First-principles data

Crystal	Symmetry	Case	Theory	Remark	Result	measured
zinc-blende BeS	F4̄3m	-	OFR2	-	volume 14.3 Å³/atom	-
Mg₂LaCu	F4̄3m	-	WC	-	density of states within about 0.2 eV of the Fermi level 0.500 states/eV per atom; mean Fermi velocity 3.507 10⁵ m/s	-
ilmenite CdSnO₃	-	-2.4% equibiaxial strain in (101̄0)	PET-MAD-S 1.6 (machine-learned potential)	-	energy relative to the unstrained cell 10.27 meV/atom; mean in-plane stress, positive in tension -5.349 GPa	-
Cs₂SnHgBr₆	R3̄	+1.2% equibiaxial strain in (0001)	HSE	-	computed smallest direct gap 1.779 eV; energy relative to the unstrained cell 1.056 meV/atom; mean in-plane stress, positive in tension 0.375 GPa	-
RuPt₂Li	P4/mmm	same cell size and shape as RuPt₂Au	r²SCAN	-	resistivity from phonons at 300 K (in the basal plane) 12.65 μΩ cm; resistivity from phonons at 300 K (along c) 54.37 μΩ cm; electron-phonon coupling constant λ 0.527; electrons' mean free path at 300 K 5.059 nm	-
Cr₂PtAu₅	I4/mmm	-	DFT-LDA	-	magnetic moment 1.10 μB/atom	-
Sr₂H₄SeS₃	Cm	under uniaxial strain of -2% in the [001] direction	evGW0@PBEsol	-	computed smallest direct gap 5.442 eV	-
Mg₆Ga₃Si₂Ge	C2	-0.8% equibiaxial strain in (001)	r²SCAN	without LO-TO splitting	highest zone-center phonon 349 cm-1	-
LiAuO₂	Cmcm	-	AM05	doubtful	hole mass (harmonic mean over directions) 1.796 m_e	-
BaIrGe2	R-3m	-	GGA-PBEsol	-	volume 22.4 Å³/atom	-
Ca₂P₂O₇	C2/m	-	HISS	-	computed band gap 8.22 eV	Ca2P2O7 (phase not stated): optical gap = 8.3 eV
Ti₃NbC₃N	Amm2	-	AM05	-	density of states within about 0.2 eV of the Fermi level 0.325 states/eV per atom	-
MgCd2S3	P-3m1	+4.5% biaxial strain in the (0001) plane	GGA-PBEsol	-	lowest optical phonon at the zone centre (negative if imaginary) 63.37 cm⁻¹; mean electronic relative permittivity 8.087; long-wavelength refractive index (mean over directions) 2.844	-
CoGa2Se4	I-42m	-	r²SCAN	-	bulk modulus 46 GPa	-
ZrHfNbN₃	P3m1	-0.75% equibiaxial strain in (0001)	r²SCAN	-	strain normal to the (0001) plane 0.689 %	-
TaTi5C3N3	P4mm	-	HSE	-	volume 9.9 Å³/atom	-